Simulation summary

TaW3NiSi7 [Pmm2]; OFR2 (remark: doubtful: it includes the strain energy of another functional's geometry); formation energy: 0.14 eV per atom
Cu$_3$Ga$_4$PdY$_2$ [P-4m2, tetragonal]; HSE; formation energy: -0.59 eV per atom
Hg$_3$SSe$_5$Zn$_3$ [P3m1, trigonal]; GGA-PBEsol; formation energy: -0.40 eV per atom
CoFeMnNi$_9$ [P4mm, tetragonal]; r²SCAN (remark: doubtful: it includes the strain energy of another functional's geometry); formation energy: -0.11 eV per atom
Ga2Te3 [P61]; r²SCAN; formation energy: -0.39 eV per atom [measured: Ga2Te3 (α, F-43m): formation enthalpy -239 kJ/mol, or -0.495 eV/atom]
AuV [Pm-3m, cubic]; MS2 (remark: doubtful: it includes the strain energy of another functional's geometry); formation energy: 0.01 eV per atom
Ge$_2$Mn$_2$Tm [I4/mmm, tetragonal]; GGA-PBEsol; formation energy: -0.45 eV per atom
CoFe [C2/m, monoclinic]; RPA@PBEsol (remark: doubtful: it includes the strain energy of another functional's geometry); formation energy: 0.23 eV per atom
BaCuN [C2/c, monoclinic]; r²SCAN (remark: doubtful); formation energy: -0.52 eV per atom
AlGa3Te6 [R-3]; MACE-MPA-0 (machine-learned potential); formation energy: -0.21 eV per atom
F$_6$SrW [Fm-3m, cubic], starting from the Fm-3m structure; vdW-DF-cx; formation energy: -2.95 eV per atom
AgBa$_4$CuIn$_2$O$_8$ [I4/mmm, tetragonal]; BLYP (remark: doubtful: it includes the strain energy of another functional's geometry); formation energy: -1.73 eV per atom
Al$_2$Bi$_3$Lu$_3$N [Fmm2, orthorhombic]; GGA-PBEsol; formation energy: -0.37 eV per atom
Cu$_2$GeS$_2$Se$_2$Zn [C2, monoclinic]; MACE-MPA-0 (machine-learned potential); formation energy: -0.41 eV per atom
C$_{28}$F$_{14}$O$_6$ [P2$_1$/c, monoclinic]; PBEsol+D3 (remark: doubtful: it includes the strain energy of another functional's geometry); formation energy: -0.61 eV per atom
LiPd2Zn [Fm-3m]; rMS-RPBEl; formation energy: -0.55 eV per atom
C10H12Sb2O4 [P-1]; r2SCAN+D3(BJ)-ATM; formation energy: -0.21 eV per atom
Al$_3$Co$_4$Cr [P4/mmm, tetragonal]; LDA; formation energy: -0.44 eV per atom
CdFO$_2$P [P2$_1$/m, monoclinic]; SevenNet-0+D3(BJ) (machine-learned potential) (remark: doubtful: it relaxed to a cell whose proportions differ from the given one's by over 8%); formation energy: -1.58 eV per atom
Pd$_3$PtV$_4$ [Fmm2, orthorhombic]; GGA-PBEsol; formation energy: -0.30 eV per atom
C$_2$MgNi [P4/nmm, tetragonal]; PET-OMat-S (machine-learned potential); formation energy: 0.20 eV per atom
CdHgTe$_4$Zn$_2$ [Aem2, orthorhombic], 62% unlike-species pairs, Cm ordering; HSE; formation energy: -0.52 eV per atom
Sc2Mn2Ga2C [C2/m]; MACE-MPA-0 (machine-learned potential); formation energy: -0.49 eV per atom
Sc$_8$Si [I4/mmm, tetragonal]; GGA-PBEsol; formation energy: -0.13 eV per atom
NaBiSn2O6 [P4/mmm]; SevenNet-l3i5+D3(BJ) (machine-learned potential); formation energy: -1.53 eV per atom
La$_6$Pb$_2$Sn [Amm2, orthorhombic]; vdW-DF3-opt2 (remark: doubtful: it includes the strain energy of another functional's geometry); formation energy: -0.52 eV per atom
PS$_5$W [C2/c, monoclinic]; r2SCAN+SOC (remark: doubtful: it includes the strain energy of another functional's geometry); formation energy: -0.28 eV per atom
Co$_4$CuPt$_3$ [Cm, monoclinic]; MS-B86bl (remark: doubtful: it includes the strain energy of another functional's geometry); formation energy: -0.07 eV per atom
RbBiCl6 [R-3m]; HSE; formation energy: -0.92 eV per atom
V4MoIr5 [P4/mmm]; MACE-MPA-0 (machine-learned potential); formation energy: -0.45 eV per atom
AgAuNi$_8$Sn$_2$ [P3m1, trigonal]; r²SCAN (remark: doubtful: it includes the strain energy of another functional's geometry); formation energy: 0.05 eV per atom
Ba$_2$CuFO$_2$ [R-3m, rhombohedral]; SevenNet-0 (machine-learned potential); formation energy: -2.41 eV per atom